First-principles data

one H-for-Si substitution 4.4 Å deep in tetragonal MoSi2(112) with Si termination, H off-centre in the vacancy, vacancy formation energy included
functional: rev-vdW-DF2
remark: this method missed its lab check on pure metals
substitution energy (H taken from gaseous ½ H2, Si returned to solid Si): 2.37 eV

Rh in place of one Ti atom 1.0 Å below the Si-terminated C49-TiSi2(021) surface, axes a < c < b
functional: BEEF-vdW on rescaled rev-vdW-DF2 geometries
remark: the same calculation in rev-vdW-DF2 missed its lab check on pure metals; the real surface would probably be partly covered by its own adatoms
substitution energy (Rh taken from solid Rh, Ti returned to solid Ti): 0.30 eV
segregation energy (from the like site 4.5 Å deep, negative if this site is favored): -1.38 eV

Sc substituting for one Si atom at a depth of 0.4 Å in Si-terminated ZrSi2(021), axes labelled so that c < a < b
functional: r2SCAN+rVV10 on rescaled rev-vdW-DF2 geometries
remark: the same calculation in rev-vdW-DF2 missed its lab check on pure metals; run without spin, though it may be magnetic
substitution energy (Sc taken from solid Sc, Si returned to solid Si): 0.44 eV
segregation energy (from the like site 5.3 Å deep, negative if this site is favored): -1.12 eV

Ru in place of one Ti atom 4.2 Å below the TiN(100) surface
functional: BEEF-vdW on rescaled rev-vdW-DF2 geometries
remark: the same calculation in rev-vdW-DF2 missed its lab check on pure metals
substitution energy (Ru taken from solid Ru, Ti returned to solid Ti): 5.10 eV

single Ru-for-Ti substitution 5.1 Å under the mixed Si–Ti termination of TiSi(210), unit-cell axes b < c < a
functional: BEEF-vdW on rescaled rev-vdW-DF2 geometries
remark: the same calculation in rev-vdW-DF2 missed its lab check on pure metals
substitution energy (Ru taken from solid Ru, Ti returned to solid Ti): 1.24 eV